First-principles data

Calculations on Cu4Mg2SiGeS8 (space group Amm2) with LDA (remark: doubtful: it includes the strain energy of another functional's geometry) yield an enthalpy of formation of -0.81 eV atom⁻¹. With vdW-DF-cx, we obtain for CrInAl2 (space group I4/mmm) a net spin moment of 0.00 μB per atom. With r2SCAN, we obtain for Zn2AgS4 (space group Fd-3m) an average volume per atom of 19.2 Å³ per atom. With AM05, we obtain for MnFeNi4Ga2 (space group P4/mmm) a net spin moment of 0.95 μB per atom. With r²SCAN+D3(BJ), we obtain for monoclinic N2SeS2O2 (space group C2/c) (remark: doubtful) an enthalpy of formation of -0.18 eV atom⁻¹. Calculations on CdMgZn3O5 (space group P1) (+1.2% uniaxial strain along [010]) with vdW-DF-cx yield a computed band gap of 0.93 eV. Calculations on monoclinic Li2Al2GeO6 (space group C2/m) with SevenNet-l3i5 (machine-learned potential) (remark: without LO-TO splitting) yield a top zone-centre optical mode of 667 cm^-1. Calculations on tetragonal Mo2FeB2 (molybdenum iron boride) (space group P4/mbm) (+2.4% (110) biaxial strain) with r²SCAN+rVV10 yield a computed band gap of 0.00 eV. With LDA, we obtain for tetragonal Ca2HfGeO6 (space group I4/m) (remark: doubtful) a harmonic average of the effective mass of holes over crystal directions of 1.971 m_0. Calculations on monoclinic Ti3Se5 (space group C2/c) (+1.2% uniaxial strain parallel to [010]) with PBEsol yield a DOS within ~0.4 eV of EF of 0.640 states/eV per atom, a ΔE vs. the undeformed cell of 0.756 meV atom⁻¹ and a uniaxial stress σ (positive in tension) of 1.249 GPa. Calculations on tetragonal Hf2VGe2 (space group P4/mbm) with PBEsol+DMFT yield a highest long-lived on-site d-electron moment in the paramagnetic (PM) phase of 0.550 μB, a maximum instantaneous local moment of a d shell of 1.975 μB and a quasiparticle mass enhancement 1/Z of 1.375. Calculations on hexagonal WSiC2 (space group P6_3mc) with r2SCAN yield a mass density of 8.404 g/cm^3, an average nearest-neighbor distance of 1.935 angstrom, a length of lattice vector a of 3.098 angstrom, a c-axis length of 11.22 angstrom and an average distance from the W site to its 4 nearest neighbors of 2.058 angstrom. Calculations on orthorhombic POCl3 (space group Pmn2_1) (at a pressure of 4.5 GPa) with HSE06+D3 yield a computed band gap of 6.36 eV. Calculations on CsVCl6 (space group F-43m) with HISS (remark: without LO-TO splitting) yield a top zone-centre optical mode of 369 cm^-1. Calculations on orthorhombic BaZn2O3 (space group Immm) with SevenNet-0 (machine-learned potential) yield an enthalpy of formation of -1.83 eV atom⁻¹. With PBEsol, we obtain for B20 PtAl (space group P213) (+1.5% uniaxial strain along [110], other dimensions held) a DOS within ~0.2 eV of EF of 0.208 states/eV per atom, a ΔE vs. the undeformed cell of 3.047 meV atom⁻¹ and a uniaxial stress σ (positive in tension) of 4.359 GPa. With HSE06, we obtain for cubic TaCo (space group Pm-3m) (under biaxial strain of -3% in the (001) plane, other dimensions fixed) (remark: not the ground state; doubtful) a ΔE vs. the undeformed cell of 42.40 meV atom⁻¹ and a half-trace of the in-plane stress tensor (compression negative) of -16.55 GPa. With PET-OMAD-S (machine-learned potential), we obtain for orthorhombic Mg2Sc2Pd3Pt9 (space group Fmm2) a Debye temperature from elastic wave velocities of 310.7 K. Calculations on monoclinic Zr4SnS10 (space group C2/m) with rev-vdW-DF2 yield an electron effective mass m* of 0.61 m_0. Calculations on orthorhombic Ti2CoPd3Ge3 (space group Amm2) with PBEsol yield an enthalpy of formation of -0.52 eV atom⁻¹. With PBEsol, we obtain for Ni3Sb4 (space group C2/m) (at 2.5 GPa) a computed band gap of 0.00 eV. Calculations on tetragonal V5W3Pd4 (space group I4mm) (ordered I4mm structure with 67% unlike-atom pairs) with PET-OMat-S (machine-learned potential) yield an average volume per atom of 14.8 Å³ per atom. With PBEsol, we obtain for RhNi7 (space group Fm-3m) a length of lattice vector a of 7.036 angstrom, a mass density of 9.798 g/cm^3, an average nearest-neighbor distance of 2.487 angstrom, a minimum first-shell coordination distance d_min of Rh of 2.487 angstrom and a largest Rh–ligand distance in the first coordination shell of 2.487 angstrom. With DD-RSH-CAM, we obtain for monoclinic C5H8F4N2O (space group C2/c) a computed smallest direct gap of 10.05 eV. Calculations on cubic double perovskite Sr2CrNbO6 (ferromagnetic order) with rSCAN yield a maximum site-projected spin moment of 2.630 μB. With HSE06, we obtain for triclinic BaSrY2O5 (space group P-1) (ordered P-1 structure with 0% unlike-atom pairs) an enthalpy of formation of -3.27 eV atom⁻¹. With PBEsol, we obtain for Pb2STe (space group P4/mmm) a GH of 28.96 GPa, a VRH-averaged elastic modulus E of 72.88 GPa, an elastic stiffness coefficient c11 of 88.65 GPa, an elastic stiffness coefficient c12 of 53.73 GPa, an elastic stiffness coefficient c13 of 8.16 GPa and an elastic stiffness coefficient c33 of 134.8 GPa. With LDA, we obtain for hexagonal CsPbCO3H (space group P-6m2) (at a pressure of 1.5 GPa) an electron effective mass m* of 0.09 m_0. With SCAN, we obtain for chalcopyrite CuBSe2 (space group I-42d) (at a pressure of 3 GPa) a computed smallest direct gap of 1.647 eV. Calculations on monoclinic V3Ru2Fe2 (space group C2/m) (parallel spins) with r2SCAN (remark: doubtful) yield an average volume per atom of 13.0 Å³ per atom. Calculations on orthorhombic C4H11NO2Te (space group Pmn2_1) with r²SCAN+D3(BJ) yield a harmonic average of the effective mass of holes over crystal directions of 1.538 m_0. Calculations on orthorhombic SbVO4 (space group Cmc2_1) with PET-OMAD-S (machine-learned potential) (remark: without LO-TO splitting) yield a top zone-centre optical mode of 901 cm^-1.